Simulation summary

compound; symmetry; case; functional; remark; paramagnet's resistivity at 600 K by DMFT [μΩ cm]
VPt3; P6_3/mmc, #194; j: 0.85, double counting: fixed, bands: r2scan, kelvin: 600; r2SCAN+DMFT at 600 K with J = 0.85 eV and a fixed double counting, paramagnetic, with an assumed rate for phonons; with mostly assumed scattering; 61